DFT results

| formula | system | theory | remark | result |
|---|---|---|---|---|
| free-standing fluorite-type CeO2 (Fm-3m) nanosheet with (100) faces and 5 cation layers | clean slab | one-shot HSE06 on r2SCAN+rVV10 orbitals and geometries | not checked against measurements; one-shot gaps come out too wide in this compound; the k-mesh can miss a band edge | electron affinity averaged over both surfaces 3.58 eV; computed bandgap (counting any surface states) 4.18 eV |
| subsurface interstitial F under the Al-terminated θ-CuAl2(001) surface | the most weakly bound atom of an adsorbed layer of 9.6 F atoms/nm² (7 per cell), with the others left on the surface, most stable site 2.15 to 5 Å deep | rev-vdW-DF2 | the layer reconstructs the surface, and other reconstructions may be lower | lowest of three vibrational eigenfrequencies with only the F atom free to move 166 cm⁻¹; F local vibrational mode (LVM) frequency, middle of three, host frozen 189 cm⁻¹; F vib. freq. (fixed host, max. of 3 modes) 406 cm⁻¹ |
| clean amorphous InGaZnO4 surface | Xe atom (bonded to Zn of the surface) of reacted XeF2 (split into Xe (on Zn) and 2 × F (on Ga)), areal coverage of 0.86 per square nanometer | HSE06 ΔSCF on r2SCAN+rVV10 geometries | not checked against measurements; one small patch, and a learned potential made the glass; other products may be lower | shift in Xe 3d5/2 core ionisation energy relative to xenon attached to 2 F in XeF2 gas -3.11 eV |
| the gas-phase dissociative electron attachment e⁻ + PHMe2 → PHMe + CH3⁻ | - | r2SCAN-D4//ωB97X-D3(BJ) | not checked against measurements | 0 K thermochemical threshold energy 2.92 eV |